DFT results

- MgZn₃Se₄ (space group P-43m), Ge_Se center, ordered phase of the alloy: DFT (r2SCAN) (remark: the spin is unsure; this charge state isn't settled) m_loc(Ge), q = +1, PAW-sphere projection 0.26 μB, m_loc(Ge), q = -1, PAW-sphere projection 0.28 μB